formula  symmetry  case  theory  result  lab value
HfO2  P42/nmc  -3% biaxial strain in the (001) plane, other dimensions held  HSE06@PBE  calculated minimum vertical band gap 6.561 eV  unstrained HfO2 (phase not stated): smallest direct gap = 5.9 eV
ordered Hf0.25Zr0.5Ti0.25N  Pmm2, #25  +1% biaxial strain parallel to (001)  PET-MAD-S 1.6 (machine-learned potential)  strain energy 3.943 meV per atom; average in-plane stress (tensile positive) 5.512 GPa  -
B6NP2As3  P3m1, #156  -  PBEsol  density of electronic states g(E) within roughly 0.4 eV on either side of the Fermi level 0.040 states/eV per atom  -
Mg2GaVP4  I-4, #82  -  PET-OMAD-S (machine-learned potential)  ΔHf -0.28 eV/atom  -
Co2NiSi6  I4/mmm, #139  uniaxially strained by +2% along [100]  GFN1-xTB (tight binding)  average volume per atom 14.1 Å3/atom  -
Pb2HfNbO6  P4/mmm  -  MACE-MPA-0 (machine-learned potential)  ΔHf -2.38 eV/atom  -
ordered CsGeCl1.5Br1.5  P-4m2, #115  under 1.5 GPa  HSE06  calculated minimum vertical band gap 1.084 eV  -
Mo2N  R-3m  -2.25% biaxial strain in the (0001) plane, other dimensions held  PW91  density of electronic states g(E) within roughly 0.2 eV on either side of the Fermi level 0.554 states/eV per atom; ⟨vF⟩ 4.146 10⁵ m/s  -
SrHgPBr  Pmm2, #25  uniaxially strained by +2% along [010]  PBE+D3(BJ)  longest Br bond length in the first coordination shell 3.167 Å; average transverse strain 0.030 %  -
Cu2Al3  Immm, #71  uniaxially strained by +1.6% along [100]  PBEsol  average volume per atom 13.9 Å3/atom  -
Co2PdPtCu4  P4mm, #99  -0.75% biaxial strain parallel to (001)  PBE  density of electronic states g(E) within roughly 0.2 eV on either side of the Fermi level 0.741 states/eV per atom; spin polarization around the Fermi energy -50.33 %; maximum atom-resolved spin moment 1.766 Bohr magnetons; strain energy 0.754 meV per atom; average in-plane stress (tensile positive) -1.191 GPa  -
ordered Hf0.5Ti0.5S2  Pc, #7  -  PBE0  calculated bandgap energy 1.84 eV  -